rhombohedral Pt$_{3}$Pd$_{3}$Co (space group R3m, No. 160), spins alternating (11-20) planes | GGA-PBEsol | calculated density: 16.03 g cm⁻³ | average nearest-neighbor distance ⟨d$_{NN}$⟩: 2.660 Å
hexagonal MnMoGe (space group P-62m, No. 189) | GGA-PBEsol | calculated density: 9.170 g cm⁻³ | average nearest-neighbor distance ⟨d$_{NN}$⟩: 2.454 Å | cell parameter a: 6.480 Å | c: 3.339 Å | mean Mo-site bond distance (CN = 11): 2.710 Å
cubic CdNiC$_{6}$N$_{6}$ (space group Fm-3m, No. 225) | GGA-PBEsol | calculated density: 1.796 g cm⁻³ | average nearest-neighbor distance ⟨d$_{NN}$⟩: 1.295 Å | cell parameter a: 10.66 Å | mean Cd-site bond distance (CN = 6): 2.310 Å
tetragonal Cu$_{8}$Co (space group I4/mmm, No. 139) | GGA-PBEsol | calculated density: 9.346 g cm⁻³ | average nearest-neighbor distance ⟨d$_{NN}$⟩: 2.495 Å | cell parameter a: 7.524 Å | c: 3.561 Å | mean Cu-site bond distance (CN = 12): 2.512 Å
tetragonal Sn$_{3}$Ag$_{2}$In$_{2}$ (space group I4/mmm, No. 139) | r²SCAN | calculated density: 8.033 g cm⁻³ | average nearest-neighbor distance ⟨d$_{NN}$⟩: 3.104 Å | cell parameter a: 3.264 Å | c: 31.10 Å | mean Ag-site bond distance (CN = 12): 3.129 Å
Cu2CoPbSe4 (space group I-42m) | r²SCAN | calculated density: 6.309 g cm⁻³ | average nearest-neighbor distance ⟨d$_{NN}$⟩: 2.428 Å | cell parameter a: 5.776 Å | c: 11.19 Å | mean Pb-site bond distance (CN = 4): 2.761 Å
monoclinic C$_{2}$H$_{6}$Hg (space group P2$_{1}$/c, No. 14) | r²SCAN+D3(BJ) | calculated density: 4.004 g cm⁻³ | average nearest-neighbor distance ⟨d$_{NN}$⟩: 1.203 Å | cell parameter a: 3.855 Å | unit cell dimension b: 7.545 Å | lattice angle β of the conventional cell: 117.2 degrees | mean Hg-site bond distance (CN = 2): 2.104 Å
monoclinic PtNiK$_{4}$Se$_{4}$ (space group Cm, No. 8) | GGA-PBEsol | calculated density: 4.531 g cm⁻³ | average nearest-neighbor distance ⟨d$_{NN}$⟩: 2.751 Å | cell parameter a: 11.91 Å | unit cell dimension b: 3.669 Å | c: 12.18 Å | lattice angle β of the conventional cell: 90.40 degrees
monoclinic ordered Hg$_{0.25}$Cd$_{0.25}$Zn$_{0.5}$Te$_{0.25}$Se$_{0.75}$ (space group Pm, No. 6) | HSE | calculated density: 6.088 g cm⁻³ | average nearest-neighbor distance ⟨d$_{NN}$⟩: 2.565 Å | cell parameter a: 7.365 Å | unit cell dimension b: 4.259 Å | c: 14.27 Å | lattice angle β of the conventional cell: 99.99 degrees
orthorhombic TaTe$_{3}$Se (space group Ama2, No. 40) | r²SCAN | calculated density: 7.515 g cm⁻³ | average nearest-neighbor distance ⟨d$_{NN}$⟩: 2.805 Å | cell parameter a: 6.782 Å | unit cell dimension b: 9.327 Å | c: 8.981 Å | mean Ta-site bond distance (CN = 8): 2.835 Å
ReFe (space group Pmma) | GGA-PBEsol | calculated density: 16.49 g cm⁻³ | average nearest-neighbor distance ⟨d$_{NN}$⟩: 2.548 Å | cell parameter a: 4.160 Å | unit cell dimension b: 2.628 Å | c: 4.459 Å | mean Re-site bond distance (CN = 12): 2.589 Å
fluorite-type AmO$_{2}$, +0.75% biaxial strain in the (001) plane | GGA-PBEsol | calculated density: 11.96 g cm⁻³ | average nearest-neighbor distance ⟨d$_{NN}$⟩: 2.315 Å | minimum first-shell distance around O: 2.315 Å | longest O bond length in the first coordination shell: 2.315 Å | out-of-plane strain normal to (001): -0.501 %; vs expt.: unstrained AmO2 (cubic, Fm-3m): density = 11.68 g/cm³ (298 K)
rhombohedral In$_{2}$CaGeO$_{6}$ (space group R-3, No. 148), R-3 order with 20% unlike pairs | r²SCAN | calculated density: 6.203 g cm⁻³ | average nearest-neighbor distance ⟨d$_{NN}$⟩: 1.992 Å | cell parameter a: 5.494 Å | c: 26.93 Å
tetragonal Ga$_{2}$CdSiAs$_{4}$ (space group I-42m, No. 121) | r²SCAN | calculated density: 5.140 g cm⁻³ | average nearest-neighbor distance ⟨d$_{NN}$⟩: 2.422 Å | cell parameter a: 5.784 Å | c: 11.19 Å | mean Si-site bond distance (CN = 4): 2.363 Å
tetragonal ordered Sr$_{2}$Ir$_{2}$GaSn$_{0.5}$Ge$_{0.5}$ (space group I4mm, No. 107) | r²SCAN | calculated density: 8.321 g cm⁻³ | average nearest-neighbor distance ⟨d$_{NN}$⟩: 2.759 Å | cell parameter a: 6.195 Å | c: 15.08 Å | mean Sn-site bond distance (CN = 4): 2.664 Å
monoclinic In$_{8}$Al$_{2}$N$_{8}$BiSb (space group Pm, No. 6) | r²SCAN | calculated density: 6.552 g cm⁻³ | average nearest-neighbor distance ⟨d$_{NN}$⟩: 2.151 Å | cell parameter a: 6.307 Å | unit cell dimension b: 3.657 Å | c: 15.69 Å | lattice angle β of the conventional cell: 97.53 degrees